{"compound": "bismuth tantalum oxide (BiTaO4)", "space_group": "#13", "method": "the Bethe-Salpeter equation (on r²SCAN's bands)", "binding energy of the lowest singlet exciton by the Bethe-Salpeter equation [eV]": 0.287, "height of the first bright exciton above the lowest singlet [meV]": 0.000, "total oscillator strength of the first bright exciton [per nm³]": 0.67, "height of the lowest singlet exciton above the lowest triplet [meV]": 20.7}
{"compound": "strontium niobium oxide (Sr2NbO4)", "space_group": "#55", "method": "r²SCAN+rVV10", "calculated least direct gap [eV]": 0.90}
{"compound": "TaMoS4", "space_group": "P3m1", "method": "r²SCAN, from the optical spectrum", "plasma energy of the free electrons [eV]": 3.31}
{"compound": "intermetallic Na4CaBi2", "space_group": "#166", "system": "start: r²SCAN", "method": "GW (G0W0@r²SCAN)", "calculated band gap [eV]": 0.75}
{"compound": "intermetallic CaCu4Al", "space_group": "#65", "method": "r²SCAN, for the best-conducting or the mean polarisation", "energy of the lowest plasmon for the best-conducting or the mean polarisation [eV]": 12.14}
{"compound": "Lu2Ni4SiP3", "space_group": "#99", "method": "r2SCAN meta-GGA", "density [g/cm³]": 8.61, "energy above competing phases [meV/atom]": 27, "cohesive energy [eV/atom]": 5.23, "states at Fermi level [per eV per atom]": 0.33}
{"compound": "Tl4BaI6", "space_group": "P4/mmm", "method": "G0W0 with spin-orbit coupling", "calculated band gap [eV]": 2.67}
{"compound": "intermetallic SrTl4", "space_group": "#87", "method": "r2SCAN meta-GGA", "net moment [μB per atom]": 0.00}
{"compound": "ordered Ba0.75Ca0.25La2Se4", "space_group": "#81", "method": "r²SCAN, of the electrons alone, at long wavelengths", "birefringence": 0.025, "refractive index": 2.740}
{"compound": "Hg3HfTe2F6", "space_group": "P-3m1", "method": "derived from perturbation theory for the dielectric response (r²SCAN)", "birefringence within the layers": 0.000}
{"compound": "intermetallic PtCu2Zn", "space_group": "#123", "method": "r2SCAN meta-GGA", "resistivity at 300 K [μΩ cm]": 4.3}
{"compound": "CaCu2Si2", "space_group": "I4/mmm", "method": "r2SCAN meta-GGA", "plasmonic quality −ε1/ε2 at 532 nm": 0.00, "reflectance at 532 nm [%]": 36, "transmittance of daylight through a film 10 nm thick [%]": 47, "contrast of the reflectance between polarisations at 532 nm [points]": 3, "ratio of the second-greatest to the greatest of the three principal plasma energies": 0.85}